{"formula": "MnPdP", "sg": "P4/nmm", "case": "(100) surface, 7.3 Å film", "xc": "DFT-PBEsol", "γ_surf [J/m2]": 1.74}